Computed values

Compound	Symmetry	System	Functional	Result
Nb2Mn3Ge	R-3m	-	PBEsol+DMFT	largest screened d-shell local moment in the paramagnetic phase 1.386 Bohr magnetons; max. instantaneous d moment 2.411 Bohr magnetons; effective mass enhancement 2.877
TaMnS4	P2/m	-	PBEsol+DMFT	largest screened d-shell local moment in the paramagnetic phase 3.440 Bohr magnetons; max. instantaneous d moment 3.637 Bohr magnetons
PdSeO3	P21/m	-2.4% biaxial strain in the (001) plane	PBEsol+DMFT	largest screened d-shell local moment in the paramagnetic phase 0.024 Bohr magnetons; max. instantaneous d moment 0.789 Bohr magnetons
D022 TaNi3	I4/mmm	-	PBEsol+DMFT	largest screened d-shell local moment in the paramagnetic phase 0.040 Bohr magnetons; max. instantaneous d moment 1.034 Bohr magnetons; effective mass enhancement 1.188
ZrPdIn	Cmcm	-	PBEsol+DMFT	largest screened d-shell local moment in the paramagnetic phase 0.024 Bohr magnetons; max. instantaneous d moment 0.760 Bohr magnetons; effective mass enhancement 1.009
TaRuAl	Cmcm	-	PBEsol+DMFT	largest screened d-shell local moment in the paramagnetic phase 0.045 Bohr magnetons; max. instantaneous d moment 1.488 Bohr magnetons; effective mass enhancement 1.051
YZr2Ni	P4mm	-	PBEsol+DMFT	largest screened d-shell local moment in the paramagnetic phase 0.060 Bohr magnetons; max. instantaneous d moment 1.022 Bohr magnetons; effective mass enhancement 1.054
cubic CaNbO3	-	-	PBEsol+DMFT	largest screened d-shell local moment in the paramagnetic phase 0.135 Bohr magnetons; max. instantaneous d moment 1.488 Bohr magnetons; effective mass enhancement 1.188
NbAgNi4	F-43m	-	PBEsol+DMFT	largest screened d-shell local moment in the paramagnetic phase 0.087 Bohr magnetons; max. instantaneous d moment 1.771 Bohr magnetons; effective mass enhancement 1.494
Mn2FeZn	P4/mmm	-	PBEsol+DMFT	largest screened d-shell local moment in the paramagnetic phase 2.473 Bohr magnetons; max. instantaneous d moment 2.958 Bohr magnetons
Mg2RuIn3	R-3m	-	PBEsol+DMFT	largest screened d-shell local moment in the paramagnetic phase 0.126 Bohr magnetons; max. instantaneous d moment 1.413 Bohr magnetons; effective mass enhancement 1.119
RuIr2	P-3m1	-	PBEsol+DMFT	largest screened d-shell local moment in the paramagnetic phase 0.123 Bohr magnetons; max. instantaneous d moment 1.578 Bohr magnetons; effective mass enhancement 1.081
Ti5Sn	Cmmm	-	PBEsol+DMFT	largest screened d-shell local moment in the paramagnetic phase 0.481 Bohr magnetons; max. instantaneous d moment 1.717 Bohr magnetons; effective mass enhancement 1.302
CsCl-type ruthenium monoaluminide	-	uniaxially strained by -3.6% along [001]	PBEsol+DMFT	largest screened d-shell local moment in the paramagnetic phase 0.136 Bohr magnetons; max. instantaneous d moment 1.405 Bohr magnetons; effective mass enhancement 1.199
Pt4Pd6LiCu	I4/mmm	-	PBEsol+DMFT	largest screened d-shell local moment in the paramagnetic phase 0.118 Bohr magnetons; max. instantaneous d moment 0.786 Bohr magnetons; effective mass enhancement 1.067
TiTa2AlC2	P6_3/mmc	-	PBEsol+DMFT	largest screened d-shell local moment in the paramagnetic phase 0.000 Bohr magnetons; max. instantaneous d moment 1.519 Bohr magnetons; effective mass enhancement 1.017
ordered Mg0.5Zn0.5Rh	Fm-3m	-	PBEsol+DMFT	largest screened d-shell local moment in the paramagnetic phase 0.064 Bohr magnetons; max. instantaneous d moment 1.035 Bohr magnetons; effective mass enhancement 1.166
Ba2NiAgAs2	P-6m2	-	PBEsol+DMFT	largest screened d-shell local moment in the paramagnetic phase 0.518 Bohr magnetons; max. instantaneous d moment 0.998 Bohr magnetons; effective mass enhancement 2.579
Ni5Sb	Cmmm	-	PBEsol+DMFT	largest screened d-shell local moment in the paramagnetic phase 0.175 Bohr magnetons; max. instantaneous d moment 1.007 Bohr magnetons; effective mass enhancement 1.736
Cu2NiSiO4	P2/m	uniaxially strained by -1.6% along [001]	PBEsol+DMFT	largest screened d-shell local moment in the paramagnetic phase 1.867 Bohr magnetons; max. instantaneous d moment 1.905 Bohr magnetons
Ta2WTi	F-43m	-	PBEsol+DMFT	largest screened d-shell local moment in the paramagnetic phase 0.197 Bohr magnetons; max. instantaneous d moment 1.606 Bohr magnetons; effective mass enhancement 1.060
iron monoboride	Cmcm	+2.4% biaxial strain parallel to (001), zero out-of-plane strain	PBEsol+DMFT	largest screened d-shell local moment in the paramagnetic phase 1.114 Bohr magnetons; max. instantaneous d moment 1.995 Bohr magnetons; effective mass enhancement 3.017
Sc2RuNi	P4/mmm	under an applied pressure of 20 GPa	PBEsol+DMFT	largest screened d-shell local moment in the paramagnetic phase 0.043 Bohr magnetons; max. instantaneous d moment 1.414 Bohr magnetons; effective mass enhancement 1.067
Ta4NiCo	I422	-	PBEsol+DMFT	largest screened d-shell local moment in the paramagnetic phase 0.080 Bohr magnetons; max. instantaneous d moment 1.443 Bohr magnetons; effective mass enhancement 1.057
Cu3VS3Se	R3m	-	PBEsol+DMFT	largest screened d-shell local moment in the paramagnetic phase 0.036 Bohr magnetons; max. instantaneous d moment 1.718 Bohr magnetons
NiPt2Co	P4/mmm	-	PBEsol+DMFT	largest screened d-shell local moment in the paramagnetic phase 1.595 Bohr magnetons; max. instantaneous d moment 1.919 Bohr magnetons; effective mass enhancement 3.071
LaCuO3	R-3c	-	PBEsol+DMFT	largest screened d-shell local moment in the paramagnetic phase 0.103 Bohr magnetons; max. instantaneous d moment 0.941 Bohr magnetons; effective mass enhancement 1.315
V6C3N2	C2/m	-	PBEsol+DMFT	largest screened d-shell local moment in the paramagnetic phase 0.149 Bohr magnetons; max. instantaneous d moment 1.763 Bohr magnetons; effective mass enhancement 1.252
Hf2NbN	Cmmm	-	PBEsol+DMFT	largest screened d-shell local moment in the paramagnetic phase 0.119 Bohr magnetons; max. instantaneous d moment 1.726 Bohr magnetons; effective mass enhancement 1.060
C15 TaCo2	Fd-3m	-	PBEsol+DMFT	largest screened d-shell local moment in the paramagnetic phase 0.264 Bohr magnetons; max. instantaneous d moment 1.499 Bohr magnetons; effective mass enhancement 1.405
ordered LaCo2Sb0.5As1.5	Amm2	-	PBEsol+DMFT	largest screened d-shell local moment in the paramagnetic phase 0.509 Bohr magnetons; max. instantaneous d moment 1.436 Bohr magnetons; effective mass enhancement 1.884
L10 PtPd	-	constrained to the MnPd lattice	PBEsol+DMFT	largest screened d-shell local moment in the paramagnetic phase 0.063 Bohr magnetons; max. instantaneous d moment 0.798 Bohr magnetons; effective mass enhancement 1.045